DFT results

CrRuCN (R3m)
functional: AM05
magnetic moment per atom: 0.34 Bohr magnetons per atom

ReWSe4 (P-6m2)
functional: PBE+D3(BJ)
magnetic moment per atom: 0.06 Bohr magnetons per atom